First-principles data

* niobium substituted on the hafnium site at the 180° domain wall on (100) in ferroelectric Pca2_1 HfO2, tetragonal pattern reversed, polar layers in register, charge +1, defect at (0, 0, 0) in the non-polar parent cell, one defect per 51 Å² of wall, wall moving with O crossing the cation plane: LDA on r²SCAN+rVV10 geometries (remark: not checked against measurements) activation energy for motion of an equal area of pristine domain wall 0.124 eV
* (Gd_Hf, V_O) defect pair at the 180° domain wall parallel to (100) in the polar orthorhombic Pca2₁ phase of Hf0.5Zr0.5O2, tetragonal pattern flipped across the wall, polar layers aligned, layered cation order alternating along c, q = +1, sites (0, 0, 0) and (0.25, -0.25, 0.25) in the non-polar parent cell, 3-coordinated O site, 51 Å² of wall per defect, O passing through the cation plane as the wall moves: r²SCAN on r²SCAN+rVV10 geometries (remark: not checked against measurements) activation energy for motion of an equal area of pristine domain wall 0.105 eV
* polar orthorhombic Pca2₁ HfO2 with an O vacancy at the 180° domain wall on (010), with the tetragonal pattern kept and the polar layers in register, at -2% biaxial strain across the polar axis, charge +2, defect at (0.25, 0.75, 0.25) of the non-polar parent's cell, 3-fold O site, one defect per 52 Å² of wall, wall moving with oxygen staying in its cation tetrahedron: PBEsol on r²SCAN+rVV10 geometries (remark: not checked against measurements) activation energy for motion of an equal area of pristine domain wall 0.131 eV